Q: What does PET-OMat-S (machine-learned potential) give for BiIn (space group Pmmn)?
A: The formation energy per atom is 0.03 eV per atom.

Task: estimate the MACE-MPA-0 (machine-learned potential) result for Pb2MgS2Se (space group Imm2) (biaxially strained by +1% in the (100) plane).
Answer: volume 25.6 Å³/atom

Q: What does PBEsol give for ordered MgS0.5Se0.25Te0.25 (space group P3m1)?
A: The theoretical density is 2.957 g/cc, the mean nearest-neighbour (NN) spacing is 2.506 Å, the lattice parameter a is 4.200 Å, the lattice parameter c is 13.52 Å and the average of the 4 shortest interatomic distances from the Mg site is 2.567 Å.

Task: estimate the EAM (force field) result for PdPtNi2 (space group Pmm2) (remark: without LO-TO splitting).
Answer: ω_max(Γ) 257 1/cm